a-InGaZnO₄ at a low density of 4.75 g/cm³, hydroxyl's O at interstitial H (charge -1; with two electrons trapped on metals) by r²SCAN (remark: such values missed their lab check; a learned potential made the glass; some sites may ionize in a larger cell; some sites aren't minima in HSE06; some sites include a lasting rearrangement of the glass; most sites are probably less stable than at charge +1) => mean absolute nuclear quadrupole coupling constant C_Q of oxygen-17 across 34 sites 6.11 MHz, unsigned ¹⁷O QCC (C_Q), min. over 34 sites 4.14 MHz, maximum absolute nuclear quadrupole coupling constant C_Q of oxygen-17 among 34 sites 7.80 MHz, standard deviation (1σ) of the magnitude of the ¹⁷O quadrupolar coupling constant C_Q over 34 sites 0.82 MHz
amorphous In-Ga-Zn oxide (In:Ga:Zn = 4:1:1), O atom (of those within 4 Å) whose 1s level changes most at an O vacancy (charge +2) by r²SCAN (remark: such values missed their lab check; a learned potential made the glass; some sites include a lasting rearrangement of the glass) => mean absolute nuclear quadrupole coupling constant C_Q of oxygen-17 across 31 sites 3.68 MHz, unsigned ¹⁷O QCC (C_Q), min. over 31 sites 0.98 MHz, maximum absolute nuclear quadrupole coupling constant C_Q of oxygen-17 among 31 sites 6.35 MHz, standard deviation (1σ) of the magnitude of the ¹⁷O quadrupolar coupling constant C_Q over 31 sites 1.51 MHz, average absolute ¹⁷O quadrupole coupling constant C_Q for the 5 sites where O is bonded to 2 In and 1 Ga 5.17 MHz, site-averaged ¹⁷O quadrupolar coupling magnitude abs(C_Q) over 4 sites bonded to 2 In, 1 Ga and 1 Zn 2.86 MHz
amorphous In-Ga-Zn oxide (In:Ga:Zn = 2:1:3), O atom (of those within 4 Å) whose 1s level changes most at an O vacancy (charge +2) by LAK on r2SCAN geometries (remark: such values missed their lab check; a learned potential made the glass; some sites include a lasting rearrangement of the glass) => mean absolute nuclear quadrupole coupling constant C_Q of oxygen-17 across 30 sites 2.70 MHz, unsigned ¹⁷O QCC (C_Q), min. over 30 sites 1.00 MHz, maximum absolute nuclear quadrupole coupling constant C_Q of oxygen-17 among 30 sites 5.82 MHz, standard deviation (1σ) of the magnitude of the ¹⁷O quadrupolar coupling constant C_Q over 30 sites 1.29 MHz, average absolute ¹⁷O quadrupole coupling constant C_Q for the 3 sites where O is bonded to 3 In and 1 Zn 1.90 MHz, site-averaged ¹⁷O quadrupolar coupling magnitude abs(C_Q) over 5 sites bonded to 1 In, 1 Ga and 2 Zn 2.58 MHz